compound, space group, system, functional, remark, result
Cu₃AgS₂, R-3m, same cell size and shape as NaCu₃S₂, HSE06, -, calculated band gap 0.00 eV
Cd6TiO8, Fm-3m, at 6 GPa, r2SCAN, -, calculated smallest direct gap 0.883 eV
MnGeSe₄, C2/m, opposite spins on successive (010) layers, rVV10, -, magnetic moment 0.00 μB/atom
Sr2NiTaO6, Fm-3m, no spin, MS-PBEl, -, density of states within about 0.4 eV of the Fermi level 0.301 states/eV per atom; energy relative to the ferromagnetic start 394.7 meV per Ni atom
Al₃Pt₃NbTi, Pmm2, -, vdW-DF3-opt2, -, volume 15.4 Å³/atom
HfPbS₃, Pm-3m, -, MS2, doubtful, hole mass (harmonic mean over directions) 0.775 m_e
Sb2B3N5, I-4m2, -, r2SCAN, -, volume 9.3 Å³/atom
GaCoRuV, P4mm, -, PET-OMat-S (machine-learned potential), -, bulk modulus 195 GPa
ordered Mg₂Sn₀.₅Si₀.₅O₄, P3m1, +2% axial strain along [1-100] at fixed cross-section, r2SCAN, -, calculated smallest direct gap 3.611 eV
MgTaNi2, P4/mmm, -, r2SCAN, -, density of states within about 0.2 eV of the Fermi level 0.500 states/eV per atom; mean Fermi velocity 4.310 10⁵ m/s
Al₃Ru₄Mo, Cmmm, -, PET-MAD-S 1.6 (machine-learned potential), -, formation energy -0.59 eV/atom
GeMo2C2Sn, I-4m2, -, PET-MAD-S 1.6 (machine-learned potential), -, lowest optical phonon at the zone centre (negative if imaginary) -65.14 cm⁻¹